Computed values

SG4 gives hexagonal In₂IrMg₄Pd [P6̄m2, hexagonal] a density of states within about 0.2 eV of the Fermi energy of 0.499 states/eV per atom. HSE06 predicts that Ba2MgPd [R3m] has a density of states within about 0.2 eV of the Fermi energy of 0.704 states/eV per atom and a Fermi velocity averaged over the Fermi surface of 3.271 10⁵ m/s. optB88-vdW predicts that rhombohedral I₂Lu₂Pb [R3̄m, rhombohedral] (-0.75% biaxial strain in the (0001) plane) has a density of states within about 0.2 eV of the Fermi energy of 0.158 states/eV per atom, a strain energy per atom of 0.855 meV atom⁻¹ and an average in-plane stress (tensile positive) of -0.477 GPa. HSE06 gives monoclinic N₃Ta₂V [Cm, monoclinic] a density of states within about 0.2 eV of the Fermi energy of 0.037 states/eV per atom. vdW-DF2 predicts that Hf2V3Ni [R-3m] has a density of states within about 0.2 eV of the Fermi energy of 1.062 states/eV per atom. r2SCAN predicts that tetragonal MoRu₂Zr₃ [P4/mmm, tetragonal] has a density of states within about 0.2 eV of the Fermi energy of 0.665 states/eV per atom. HISS predicts that trigonal C₄Si₂VW [P3m1, trigonal] has a density of states within about 0.2 eV of the Fermi energy of 0.265 states/eV per atom. PBEsol predicts that tetragonal GaHg₃Sr [I4mm, tetragonal] (+1.5% uniaxial strain along [100]) has a density of states within about 0.2 eV of the Fermi energy of 0.427 states/eV per atom, a strain energy per atom of 0.754 meV atom⁻¹ and a uniaxial tensile stress (negative in compression) of 0.677 GPa. r2SCAN+D3(BJ) predicts that orthorhombic ordered Sn₀.₅Ge₀.₂₅Si₀.₂₅ [Pmm2, orthorhombic] (+1.5% biaxial strain in the (001) plane, other dimensions held) has a density of states within about 0.2 eV of the Fermi energy of 0.038 states/eV per atom, a strain energy per atom of 4.992 meV atom⁻¹ and an average in-plane stress (tensile positive) of 1.865 GPa. r2SCAN gives hexagonal InP [P6₃/mmc, hexagonal] (at 2 GPa) a density of states within about 0.2 eV of the Fermi energy of 0.306 states/eV per atom and a Fermi velocity averaged over the Fermi surface of 6.078 10⁵ m/s. LDA gives rhombohedral Hf₃Sb₂ [R3̄m, rhombohedral] a density of states within about 0.2 eV of the Fermi energy of 0.695 states/eV per atom. MS0 gives cubic Mn₄RuTa [F4̄3m, cubic] a density of states within about 0.2 eV of the Fermi energy of 0.770 states/eV per atom. r2SCAN+D3(BJ) predicts that monoclinic ordered MoSe₀.₅Te₁.₅ [Pm, monoclinic] (+3% uniaxial strain along [100], other dimensions held) has a density of states within about 0.2 eV of the Fermi energy of 0.305 states/eV per atom, a strain energy per atom of 10.51 meV atom⁻¹ and a uniaxial tensile stress (negative in compression) of 4.257 GPa. r2SCAN+SOC gives cubic ReV₃ [Fm3̄m, cubic] a density of states within about 0.2 eV of the Fermi energy of 0.967 states/eV per atom. LDA predicts that B2 AlPt [Pm-3m] has a density of states within about 0.2 eV of the Fermi energy of 0.332 states/eV per atom. r2SCAN gives rhombohedral AuSbSn₂ [R3̄m, rhombohedral] (+1% biaxial strain in the (0001) plane) a density of states within about 0.2 eV of the Fermi energy of 0.418 states/eV per atom, a Fermi velocity averaged over the Fermi surface of 9.975 10⁵ m/s, a strain energy per atom of 0.374 meV atom⁻¹ and an average in-plane stress (tensile positive) of 0.467 GPa.